Calculated properties

Within r2SCAN+rVV10 with the gap of HSE06, with independent particles, InSbTe3 (R3m) is found to have a maximum refractive index over all polarization directions at a wavelength of 1550 nm of 5.59. Within r2SCAN+rVV10 with the gap of G₀W₀@r2SCAN, with independent particles, LiGeSbSe3 (P1) (gap: G0W0, wavelength: 1550, height: 310) is found to have a maximum refractive index over all polarization directions at a wavelength of 1550 nm of 5.75. lithium aluminum ditelluride (LiAlTe2) (I-42d, tetragonal) was studied in r2SCAN with the gap of HSE06, with independent particles, where its maximum refractive index over all polarization directions at a wavelength of 1550 nm equals 2.42. Sn2Sb2Se5 (Pnma, orthorhombic) was studied in r2SCAN with the gap of HSE06, with independent particles, where its maximum refractive index over all polarization directions at a wavelength of 1550 nm equals 4.51. Within r2SCAN+rVV10 with the gap of HSE06, with independent particles, InSbSe (Pm, monoclinic) is found to have a maximum refractive index over all polarization directions at a wavelength of 1550 nm of 3.04. AgPt2Se2S2 (P2/m, monoclinic) was studied in r2SCAN+rVV10 with the gap of HSE06, with independent particles, where its maximum refractive index over all polarization directions at a wavelength of 1550 nm equals 4.55. Within r2SCAN with the gap of HSE06, with independent particles, Cs2In6Ge3Te14 (P-3m1) is found to have a maximum refractive index over all polarization directions at a wavelength of 1550 nm of 2.76. Ag3PS4 (Pmn21) was studied in r2SCAN with the gap of HSE06, with independent particles, where its maximum refractive index over all polarization directions at a wavelength of 1550 nm equals 2.53.